Compound; Symmetry; Method; Remark; Energy of mixing from InVSe2 and InNiSe2 in the P-6m2 structure [meV/atom]
Ni2VIn3Se6; P-62m; DFT-LDA; doubtful: the cell and its end members may not have kept one structure; 42.15